Calculations on Re substituting for Zn (Re_Zn) in ZnO (charge +2, spin 3/2, about Cs symmetry, nucleus: Re with 5 O at 1.92 to 2.09 Å, part of the defect and with the most spin) with HSE06 (remark: transition-metal guests' couplings missed their lab check; the orbital term is left out, and may be large) yield an anisotropic ¹⁸⁷Re hyperfine constant b (A∥ = a + 2b) of -17.6 MHz.